First-principles data

## wolframite-type ScNbO4 (space group P2/c)
GGA-PBEsol results
cell volume per atom: 11.5 Å3/atom

## InGa3Al2N6 (space group R3)
GGA-PBEsol results
unit-cell parameter a: 5.572 Å
c: 15.60 Å
density: 5.486 g/cc
mean NN distance: 1.930 Å
shortest bond length from Ga to its first coordination sphere: 1.940 Å
distance from gallium to the furthest atom in its first coordination sphere: 1.988 Å

## CdTe, [110]–[001] shear strain: +4.5%
PBE+D3(BJ) results
theoretical energy band gap: 0.63 eV
measured: unstrained CdTe (F-43m): band gap 1.44 eV (298 K)

## In2GaP3 (space group Imm2)
GW (G0W0@PBE) results
theoretical Eg (direct): 1.546 eV